Simulation summary

* Hf2N2O in I4/mmm: PBE0 calculated energy gap 3.74 eV
* As2 Ga1 In4 N3 in R3m: DFT-PBE formation energy 0.16 eV atom⁻¹
* Ag2In2SeTe3 in Amm2: PET-MAD-S 1.6 (machine-learned potential) G_Hill 9.28 GPa, Young's modulus (Voigt–Reuss–Hill average) 25.77 GPa, highest phonon frequency at q = 0 for the cell used in the calculation 199.8 cm-1, total-energy difference E − E(ordered C2) 64.69 meV/atom
* VFeCl6, sheet: revPBE calculated energy gap 0.00 eV